* β-SrCN2 (space group R-3m), at 2 GPa: GGA-PBEsol conduction-band effective mass 0.58 mₑ
* cubic NiPt7 (space group Fm-3m), (001) biaxial strain, ε = +2%: MACE-MPA-0 (machine-learned potential) lowest Γ-point phonon frequency excluding acoustic modes (imaginary reported as negative) 61.06 cm-1
* Zr2WSi2 (space group P4/mbm): PET-OMat-S (machine-learned potential) c44 128.3 GPa, Poisson's ratio (Voigt–Reuss–Hill average) 0.217, longitudinal sound velocity v_l (polycrystalline) 6.223 km/s, polycrystalline transverse sound velocity 3.743 km/s, elastic Debye temperature θ_D 478.3 K
* AgCu5 (space group R32): GGA-PBEsol electronic DOS in a window of about ±0.2 eV centered on the Fermi energy 0.329 states/eV per atom, intraband plasma frequency ω_p (isotropic average) 8.088 eV, Drude ħω_p (ab-plane component) 8.322 eV, intraband plasma energy for polarisation parallel to the c axis 7.599 eV, product of resistivity and electron mean free path, averaged over directions 7.604 10⁻¹⁶ Ω m², basal-plane ρλ 7.092 10⁻¹⁶ Ω m²
* orthorhombic ordered Cs0.2K0.8Cl0.2I0.8 (space group Immm): SCAN+rVV10 calculated bandgap 4.22 eV
* Cu5Ga (space group Cmmm): GGA-PBEsol average volume per atom 11.8 Å3/atom
* hexagonal W2N (ditungsten nitride) (space group P6_3/mmc), (0001) biaxial strain, ε = -0.8%: GGA-PBEsol average volume per atom 11.8 Å3/atom
* trigonal TaZr2Se4Te2 (space group P3m1): r2SCAN+D3(BJ) lowest Γ-point phonon frequency excluding acoustic modes (imaginary reported as negative) 19.70 cm-1
* SrPdO3 (space group C2/m): HSE calculated bandgap 3.11 eV
* hexagonal HfNbCAl (space group P6_3mc): GGA-PBEsol formation energy per atom -0.67 eV/atom
* ScZn2BiO6 (space group R3): GGA-PBEsol calculated smallest direct gap 1.239 eV
* rhombohedral SnIn2Ni3 (space group R32): BEEF-vdW (remark: doubtful) NiSn–NiIn mixing energy (P63/mmc endmembers as reference) -1.520 meV per atom
* rhombohedral CsIO3 (caesium iodate) (space group R3m): PET-OMAD-S (machine-learned potential) lowest Γ-point phonon frequency excluding acoustic modes (imaginary reported as negative) 79.05 cm-1
* rhombohedral ordered Hg0.75Zn0.25S0.25Te0.75 (space group R3m), (11-20) biaxial strain, ε = -1.2%: r²SCAN ΔE vs. the undeformed cell 1.074 meV per atom, half-trace of the in-plane stress tensor (compression negative) -0.698 GPa
* cubic InRu2Ta (space group Fm-3m), at the lattice parameters of TaRu2Al: GGA-PBEsol calculated bandgap 0.00 eV
* orthorhombic Al2PAsO8 (space group Cmmm), shear strain of +1.2% between the [001] and [100] directions: HSE calculated smallest direct gap 4.133 eV, ΔE vs. the undeformed cell 0.941 meV per atom, shear stress 2.980 GPa
* trigonal SnGe5 (space group P3m1), at 6 GPa: GFN1-xTB (tight binding) average volume per atom 23.7 Å3/atom
* orthorhombic ordered Zn0.5Cd0.5Se0.25Te0.75 (space group Amm2): GGA-PBEsol average volume per atom 29.4 Å3/atom
* tetragonal TiScMg (space group I4mm): GGA-PBEsol electronic DOS in a window of about ±0.2 eV centered on the Fermi energy 0.777 states/eV per atom, avg. Fermi velocity v_F 2.484 10⁵ m/s, Voigt–Reuss–Hill shear modulus 38.61 GPa, Hill-averaged Young's modulus 96.18 GPa, c11 123.4 GPa, c12 19.57 GPa
* orthorhombic ordered Cd0.25Mg0.75O (space group Cmmm): GGA-PBEsol elastic Debye temperature θ_D 651.2 K
* La6SbAs2Te3 (space group C2/m): PET-MAD-S 1.6 (machine-learned potential) bulk modulus 57 GPa
* hexagonal AlNaAsH (space group P6_3mc), at 12 GPa: GGA-PBEsol average volume per atom 14.8 Å3/atom
* cubic Sn3Rh4Nb4Sb (space group P-43m), under biaxial strain of +1% in the (111) plane, other dimensions fixed: GGA-PBEsol (remark: without LO-TO splitting) highest phonon wavenumber at q = 0 (without LO–TO splitting) 218 cm-1
* monoclinic ordered Sr2Zn0.5Cd0.5As2 (space group Cm), at the lattice parameters of Ca4ZnCdAs4: HSE calculated bandgap 1.37 eV